Computed values

rev-vdW-DF2//r2SCAN+rVV10 gives the reaction [C2H5O]* + Mo(PhEt)2 → [C2H5O]Mo(PhEt)* + PhEt (Mo(PhEt)2 = bis(ethylbenzene)molybdenum) at a full inhibitor layer of ethanol (bound by EtOH + OH* → C2H5O* + H2O; 5.4 per nm²) on a-Al<sub>2</sub>O<sub>3</sub> (7.2 OH/nm²) (A = 1.11 nm² per cell) (remark: not checked against measurements; an unconfirmed saddle; crowded by its periodic images; one patch of a glass that a learned potential made; the slab has a lower form) an activation energy E<sub>a</sub> referenced to the adsorbed state of 2.93 eV.
LAK on r2SCAN geometries gives an O atom (bonded to 2 In and 1 Zn; 3.44 Å from the defect) at an O vacancy holding one H (charge -1; as H on metal; the missing O was bonded to 3 In; nearest metals In at 2.1 Å, In at 2.1 Å, In at 2.3 Å, In at 3.5 Å and Zn at 3.5 Å) in amorphous indium zinc oxide with an atomic In:Zn ratio of 1:5 (remark: such values missed their lab check; a learned potential made the glass; it may ionize in a larger cell; metals trap two of the electrons, and in HSE06 such forms are almost never as stable as charge +1) a ¹⁷O quadrupolar coupling constant C_Q of 4.87 MHz.